DFT results

When a zero-bias MIM junction of FE ZrO2(001) (Pca2_1) with Mo(110) on both sides (8 cation planes thick, bcc Mo strained to fit the film, abrupt single-domain model, polarization counted from cubic fluorite, with 1/2 N added for each outermost cation at its top interface, polarized away from the top interface, at the interface that the polarization points away from) is calculated with r²SCAN+rVV10 (remark: not checked against measurements), the z(outermost O) − z(outermost cations) in the film (z pointing outward) is 1.69 Å.

We ran r²SCAN+rVV10 on a short-circuited Pt(111)/wurtzite AlN(0001)/Pt(111) capacitor (8 cation planes thick, fcc Pt strained to fit the film, abrupt single-domain model, with 1/3 N removed and 1/3 O added for each outermost cation at its top interface, polarized away from the top interface, at the interface that the polarization points away from) (remark: not checked against measurements; an electrode reconstructed) and found that its z(outermost O) − z(outermost cations) in the film (z pointing outward) is 0.25 Å.